Simulation summary

When a Zn atom (bonded to 5 O; 3.61 Å from the defect) at interstitial H (charge -1; as H on metal; nearest metals Zn at 1.7 Å, In at 1.9 Å, Zn at 2.4 Å, In at 3.1 Å and Ga at 3.5 Å) in InGaZnO₄ (amorphous) is calculated with r²SCAN (remark: such values missed their lab check; a learned potential made the glass; usually not the lowest form at this charge), the ⁶⁷Zn C_Q is -16.6 MHz and the EFG asymmetry parameter η is 0.79.